We ran r²SCAN on InRh₂Sc₆ [Immm] and found that its density of states at the Fermi level is 1.01 per eV per atom.
When TiVGa2 [P4/mmm] is calculated with r²SCAN, the density of states at the Fermi level is 0.39 per eV per atom.
We ran r²SCAN on C₄TaV₅ [C2/m] and found that its density of states at the Fermi level is 0.51 per eV per atom.
We ran r²SCAN on NiZn₄ [I4/m] and found that its density of states at the Fermi level is 0.23 per eV per atom.
When Co₄Ga₁₁Mn₉ [Cm] is calculated with r²SCAN, the density of states at the Fermi level is 0.49 per eV per atom.
When AlIr₅Mg₂Si₂ [P4/mbm] is calculated with r²SCAN, the density of states at the Fermi level is 0.30 per eV per atom.
We ran r²SCAN on Au₃Ga₄IrSr₂ [P-4m2] and found that its density of states at the Fermi level is 0.46 per eV per atom.
We ran r²SCAN on YZrRuIr [F-43m] and found that its density of states at the Fermi level is 0.32 per eV per atom.
We ran r2SCAN+rVV10 on La6PtAs2S3 [C2/m] and found that its density of states at the Fermi level is 0.58 per eV per atom.
When Sr2Rh12Ge7 [P-6] is calculated with r²SCAN, the density of states at the Fermi level is 0.49 per eV per atom.
We ran r²SCAN on Ca₃O₆Ta [R-3] and found that its density of states at the Fermi level is 0.75 per eV per atom.
We ran r²SCAN on AlErNi [P-62m] and found that its density of states at the Fermi level is 0.73 per eV per atom.
We ran r²SCAN on Ca₂GaPt₄Zn₃ [P-4m2] and found that its density of states at the Fermi level is 0.33 per eV per atom.
We ran r²SCAN on AuCoTh₂ [P2₁/m] and found that its density of states at the Fermi level is 0.70 per eV per atom.
We ran r²SCAN on La8RhIrPt2 [P2/m] and found that its density of states at the Fermi level is 0.76 per eV per atom.
When Pt₂RhSc₄Zn [R-3m] is calculated with r²SCAN, the density of states at the Fermi level is 0.48 per eV per atom.
When Ta6Nb3Pt [P21/m] is calculated with r²SCAN, the density of states at the Fermi level is 0.91 per eV per atom.
We ran r2SCAN+U+rVV10 on RbAg2MnBr6 [P1] and found that its density of states at the Fermi level is 0.30 per eV per atom.
When CaGdNi2Al4 [Amm2] is calculated with r²SCAN, the density of states at the Fermi level is 0.48 per eV per atom.
We ran r²SCAN on LaFe2GeSi [I4mm] and found that its density of states at the Fermi level is 0.43 per eV per atom.
When Al₃Ir₂Ti [Pmc2₁] is calculated with r²SCAN, the density of states at the Fermi level is 0.20 per eV per atom.
We ran r²SCAN on HfPd₅Pt₆ [P2/m] and found that its density of states at the Fermi level is 1.16 per eV per atom.
When CrHfSi [P4/nmm] is calculated with r²SCAN, the density of states at the Fermi level is 0.41 per eV per atom.
We ran r²SCAN on HfCo4Ag [F-43m] and found that its density of states at the Fermi level is 1.01 per eV per atom.